PBEsol gives Si: silicon with 3 N and 1 Si added, in charge state +1, structure 8ea56f an energy difference ΔE with respect to the starting configuration of -0.23 eV.

PBEsol predicts that HfO2: monoclinic HfO2 with 2 Al and 2 H added, and 2 Hf and 1 O removed, in charge state +2, structure 1baeb8 has an energy difference ΔE with respect to the starting configuration of 0.49 eV.